DFT results

When cubic Ru$_{2}$WZn [Fm$\bar{3}$m] is calculated with revTPSS, the volume is 14.0 Å^3/atom.
We ran DFT-LDA on tetragonal N$_{3}$Ti$_{2}$Y [I4/mmm] (at p = 6 GPa) and found that its volume is 10.5 Å^3/atom.
When SrAlF6 [Fm-3m] is calculated with PET-MAD-S 1.6 (machine-learned potential), the volume is 18.5 Å^3/atom.
We ran HISS on trigonal CF$_{2}$N$_{2}$Sr$_{2}$ [P$\bar{3}$m1] (-0.5% strain applied along the [1$\bar{1}$00] axis) and found that its volume is 16.7 Å^3/atom.
When monoclinic CsO$_{2}$Sb [C2/c] is calculated with OFR2, the volume is 23.2 Å^3/atom.
When orthorhombic BeFH [I2$_{1}$2$_{1}$2$_{1}$] is calculated with SevenNet-l3i5 (machine-learned potential), the volume is 11.0 Å^3/atom.
We ran DFT (r2SCAN) on cubic PdPtScZn [F$\bar{4}$3m] and found that its volume is 15.8 Å^3/atom.
We ran DFT (r2SCAN) on tetragonal CaLa$_{2}$Mg$_{3}$ [P4/mmm] and found that its volume is 31.6 Å^3/atom.